Computed values

When adsorbed Si2H6 on Si-terminated tetragonal WSi2(112) is calculated with r2SCAN+rVV10//rev-vdW-DF2 (remark: the same calculation in rev-vdW-DF2 missed its lab check on binding energies), the harmonic Gibbs free energy of adsorption at 10 Pa and 200 °C is 0.71 eV, the harmonic Gibbs free energy of adsorption at 10 Pa and 300 °C is 0.92 eV and the harmonic Gibbs free energy of adsorption at 10 Pa and 400 °C is 1.13 eV.
When HCHO adsorbed on Si/Ti-terminated C54-TiSi2(131) (axes a < b < c) is calculated with rev-vdW-DF2 (remark: this method missed its lab check on binding energies), the harmonic Gibbs free energy of adsorption at 10 Pa and 200 °C is -0.99 eV, the harmonic Gibbs free energy of adsorption at 10 Pa and 300 °C is -0.73 eV and the harmonic Gibbs free energy of adsorption at 10 Pa and 400 °C is -0.47 eV.
When AlCpI2 adsorbed on Al/Rh-terminated RhAl(110) is calculated with optB88-vdW//rev-vdW-DF2 (remark: the same calculation in rev-vdW-DF2 missed its lab check on binding energies; some starts fell apart, so it may be short-lived), the harmonic Gibbs free energy of adsorption at 10 Pa and 200 °C is -1.46 eV, the harmonic Gibbs free energy of adsorption at 10 Pa and 300 °C is -1.15 eV and the harmonic Gibbs free energy of adsorption at 10 Pa and 400 °C is -0.84 eV.
We ran r2SCAN+rVV10//rev-vdW-DF2 on W(CO)6 adsorbed on the W (110) facet (remark: the same calculation in rev-vdW-DF2 missed its lab check on binding energies) and found that its harmonic Gibbs free energy of adsorption at 10 Pa and 200 °C is 0.76 eV, its harmonic Gibbs free energy of adsorption at 10 Pa and 300 °C is 1.02 eV and its harmonic Gibbs free energy of adsorption at 10 Pa and 400 °C is 1.28 eV.
When the ring species CH2CH2CH2CHCH adsorbed on hexagonal-phase MoSi2(10-11) with Si as the outermost layer is calculated with rev-vdW-DF2 (remark: this method missed its lab check on binding energies), the harmonic Gibbs free energy of adsorption at 10 Pa and 200 °C is -0.07 eV, the harmonic Gibbs free energy of adsorption at 10 Pa and 300 °C is 0.21 eV and the harmonic Gibbs free energy of adsorption at 10 Pa and 400 °C is 0.49 eV.
When CH3Br adsorbed on Al-terminated γ-TiAl(110) is calculated with optB88-vdW//rev-vdW-DF2 (remark: the same calculation in rev-vdW-DF2 missed its lab check on binding energies), the harmonic Gibbs free energy of adsorption at 10 Pa and 200 °C is 0.64 eV, the harmonic Gibbs free energy of adsorption at 10 Pa and 300 °C is 0.85 eV and the harmonic Gibbs free energy of adsorption at 10 Pa and 400 °C is 1.05 eV.
We ran rev-vdW-DF2 on CH3I adsorbed on CoAl(110) exposing both Al and Co atoms (remark: this method missed its lab check on binding energies) and found that its harmonic Gibbs free energy of adsorption at 10 Pa and 200 °C is 0.12 eV, its harmonic Gibbs free energy of adsorption at 10 Pa and 300 °C is 0.34 eV and its harmonic Gibbs free energy of adsorption at 10 Pa and 400 °C is 0.57 eV.
When Ru(chd)(CO)3 adsorbed on Ru(0001) (chd: 1,3-cyclohexadiene) is calculated with rev-vdW-DF2 (remark: this method missed its lab check on binding energies), the harmonic Gibbs free energy of adsorption at 10 Pa and 200 °C is -2.14 eV, the harmonic Gibbs free energy of adsorption at 10 Pa and 300 °C is -1.80 eV and the harmonic Gibbs free energy of adsorption at 10 Pa and 400 °C is -1.46 eV.
When I atom adsorbed on the Al-terminated Al3Ti(110) surface is calculated with rev-vdW-DF2 (remark: this method missed its lab check on binding energies), the harmonic Gibbs free energy of adsorption at 10 Pa and 200 °C is -1.73 eV, the harmonic Gibbs free energy of adsorption at 10 Pa and 300 °C is -1.53 eV and the harmonic Gibbs free energy of adsorption at 10 Pa and 400 °C is -1.33 eV.
We ran optB88-vdW//rev-vdW-DF2 on CH3N(CH3)CH2CHCH2 adsorbed on Al-terminated θ-CuAl2(001) (remark: the same calculation in rev-vdW-DF2 missed its lab check on binding energies) and found that its harmonic Gibbs free energy of adsorption at 10 Pa and 200 °C is -0.51 eV, its harmonic Gibbs free energy of adsorption at 10 Pa and 300 °C is -0.20 eV and its harmonic Gibbs free energy of adsorption at 10 Pa and 400 °C is 0.11 eV.
When HCHO adsorbed on IrAl(110) exposing both Al and Ir atoms is calculated with optB88-vdW//rev-vdW-DF2 (remark: the same calculation in rev-vdW-DF2 missed its lab check on binding energies), the harmonic Gibbs free energy of adsorption at 10 Pa and 200 °C is 0.01 eV, the harmonic Gibbs free energy of adsorption at 10 Pa and 300 °C is 0.28 eV and the harmonic Gibbs free energy of adsorption at 10 Pa and 400 °C is 0.54 eV.
We ran rev-vdW-DF2 on SiFI3 on Si-terminated NiSi2(111) (remark: this method missed its lab check on binding energies) and found that its harmonic Gibbs free energy of adsorption at 10 Pa and 200 °C is 0.68 eV, its harmonic Gibbs free energy of adsorption at 10 Pa and 300 °C is 0.95 eV and its harmonic Gibbs free energy of adsorption at 10 Pa and 400 °C is 1.22 eV.
We ran r2SCAN+rVV10//rev-vdW-DF2 on SiCl2 adsorbed on the Mo (111) facet (remark: the same calculation in rev-vdW-DF2 missed its lab check on binding energies; some starts fell apart, so it may be short-lived) and found that its harmonic Gibbs free energy of adsorption at 10 Pa and 200 °C is -2.56 eV, its harmonic Gibbs free energy of adsorption at 10 Pa and 300 °C is -2.31 eV and its harmonic Gibbs free energy of adsorption at 10 Pa and 400 °C is -2.05 eV.
We ran rev-vdW-DF2 on SiCl3F on MnP-type RhSi(011), Si-terminated, in the b < a < c axis setting (remark: this method missed its lab check on binding energies) and found that its harmonic Gibbs free energy of adsorption at 10 Pa and 200 °C is 0.79 eV, its harmonic Gibbs free energy of adsorption at 10 Pa and 300 °C is 1.02 eV and its harmonic Gibbs free energy of adsorption at 10 Pa and 400 °C is 1.26 eV.
When atomic I adsorbed on Ni/Si-terminated NiSi(010) (axes b < a < c) is calculated with r2SCAN+rVV10//rev-vdW-DF2 (remark: the same calculation in rev-vdW-DF2 missed its lab check on binding energies), the harmonic Gibbs free energy of adsorption at 10 Pa and 200 °C is -1.84 eV, the harmonic Gibbs free energy of adsorption at 10 Pa and 300 °C is -1.63 eV and the harmonic Gibbs free energy of adsorption at 10 Pa and 400 °C is -1.43 eV.
We ran r2SCAN+rVV10//rev-vdW-DF2 on the SiH3OC(CH3)(CHC(CH3)(O)) surface species on Pt(111) (remark: the same calculation in rev-vdW-DF2 missed its lab check on binding energies; a lower, chelated state may have been missed) and found that its harmonic Gibbs free energy of adsorption at 10 Pa and 200 °C is -0.28 eV, its harmonic Gibbs free energy of adsorption at 10 Pa and 300 °C is 0.00 eV and its harmonic Gibbs free energy of adsorption at 10 Pa and 400 °C is 0.28 eV.
When Ni(acac)2(ads) on Ni(111) (acac: acetylacetonate) is calculated with r2SCAN+rVV10//rev-vdW-DF2 (remark: the same calculation in rev-vdW-DF2 missed its lab check on binding energies; its magnetic state may differ from rev-vdW-DF2's), the harmonic Gibbs free energy of adsorption at 10 Pa and 200 °C is -1.35 eV, the harmonic Gibbs free energy of adsorption at 10 Pa and 300 °C is -1.00 eV and the harmonic Gibbs free energy of adsorption at 10 Pa and 400 °C is -0.66 eV.
When CH2CCHC(CH2)OH adsorbate on PtSi(011) with Si termination, indexed with axes b < a < c is calculated with r2SCAN+rVV10//rev-vdW-DF2 (remark: the same calculation in rev-vdW-DF2 missed its lab check on binding energies), the harmonic Gibbs free energy of adsorption at 10 Pa and 200 °C is -2.00 eV, the harmonic Gibbs free energy of adsorption at 10 Pa and 300 °C is -1.70 eV and the harmonic Gibbs free energy of adsorption at 10 Pa and 400 °C is -1.41 eV.
We ran rev-vdW-DF2 on CH3OH on Si-terminated TaSi2(10-12) (remark: this method missed its lab check on binding energies) and found that its harmonic Gibbs free energy of adsorption at 10 Pa and 200 °C is 0.62 eV, its harmonic Gibbs free energy of adsorption at 10 Pa and 300 °C is 0.86 eV and its harmonic Gibbs free energy of adsorption at 10 Pa and 400 °C is 1.10 eV.
We ran r2SCAN+rVV10//rev-vdW-DF2 on SiCl2F2 adsorbed on Si-terminated CoSi2(111) (remark: the same calculation in rev-vdW-DF2 missed its lab check on binding energies) and found that its harmonic Gibbs free energy of adsorption at 10 Pa and 200 °C is 0.86 eV, its harmonic Gibbs free energy of adsorption at 10 Pa and 300 °C is 1.09 eV and its harmonic Gibbs free energy of adsorption at 10 Pa and 400 °C is 1.33 eV.
When HCl on Si-terminated Mo5Si3(110) is calculated with optB88-vdW//rev-vdW-DF2 (remark: the same calculation in rev-vdW-DF2 missed its lab check on binding energies), the harmonic Gibbs free energy of adsorption at 10 Pa and 200 °C is 0.67 eV, the harmonic Gibbs free energy of adsorption at 10 Pa and 300 °C is 0.86 eV and the harmonic Gibbs free energy of adsorption at 10 Pa and 400 °C is 1.05 eV.
We ran rev-vdW-DF2 on CH3F adsorbed on Ni-terminated δ-Ni2Si(100) (axes b < a < c) (remark: this method missed its lab check on binding energies) and found that its harmonic Gibbs free energy of adsorption at 10 Pa and 200 °C is 0.68 eV, its harmonic Gibbs free energy of adsorption at 10 Pa and 300 °C is 0.88 eV and its harmonic Gibbs free energy of adsorption at 10 Pa and 400 °C is 1.08 eV.
We ran optB88-vdW//rev-vdW-DF2 on TiBr4 adsorbed on Si-terminated TiSi(210) (axes b < c < a) (remark: the same calculation in rev-vdW-DF2 missed its lab check on binding energies) and found that its harmonic Gibbs free energy of adsorption at 10 Pa and 200 °C is -1.13 eV, its harmonic Gibbs free energy of adsorption at 10 Pa and 300 °C is -0.86 eV and its harmonic Gibbs free energy of adsorption at 10 Pa and 400 °C is -0.59 eV.
When SiO on Al-terminated RuAl(100) is calculated with optB88-vdW//rev-vdW-DF2 (remark: the same calculation in rev-vdW-DF2 missed its lab check on binding energies), the harmonic Gibbs free energy of adsorption at 10 Pa and 200 °C is -1.27 eV, the harmonic Gibbs free energy of adsorption at 10 Pa and 300 °C is -1.02 eV and the harmonic Gibbs free energy of adsorption at 10 Pa and 400 °C is -0.77 eV.